Computed values

PBE gives In₄GaSb₃As₂ (space group Cm) (remark: doubtful: it includes the strain energy of another functional's geometry) a ΔE_mix vs. Imm2 In₄GaSb₅ and Imm2 In₄GaAs₅ of 10.16 meV atom⁻¹.